transition-state theory on RPBE with r2SCAN+rVV10's prefactor run on a single Ru adatom on Cu(111) with Ir in a quarter of its top layer (remark: not checked against measurements; the added element's arrangement is assumed) finished: site-to-site jump frequency per path along the easiest direction at 25 °C = 54 s⁻¹, site-to-site jump frequency per path along the easiest direction at 100 °C = 7200 s⁻¹, site-to-site jump frequency per path along the easiest direction at 250 °C = 1.9e+06 s⁻¹, site-to-site jump frequency per path along the easiest direction at 400 °C = 4.1e+07 s⁻¹
transition-state theory on RPBE with r2SCAN+rVV10's prefactor run on a single Cu adatom on one layer of pseudomorphic Mo on Ru(0001) (remark: not checked against measurements; the added element's arrangement is assumed) finished: site-to-site jump frequency per path along the easiest direction at 25 °C = 8.7e+10 s⁻¹
transition-state theory on PBEsol with r2SCAN+rVV10's prefactor run on one adsorbed Ir atom on a (110)-oriented Mo substrate compressed by 3% along both in-plane directions (remark: not checked against measurements) finished: site-to-site jump frequency per path along the easiest direction at 25 °C = 0.0067 s⁻¹, site-to-site jump frequency per path along the easiest direction at 100 °C = 5.1 s⁻¹, site-to-site jump frequency per path along the easiest direction at 250 °C = 9800 s⁻¹, site-to-site jump frequency per path along the easiest direction at 400 °C = 650000 s⁻¹
transition-state theory on RPBE with PBEsol's prefactor run on Ru adatom on W(211) (remark: the same calculation in r2SCAN+rVV10 missed its lab check on barriers) finished: site-to-site jump frequency per path along the easiest direction at 25 °C = 15 s⁻¹, site-to-site jump frequency per path along the easiest direction at 100 °C = 2700 s⁻¹, site-to-site jump frequency per path along the easiest direction at 250 °C = 1e+06 s⁻¹, site-to-site jump frequency per path along the easiest direction at 400 °C = 2.8e+07 s⁻¹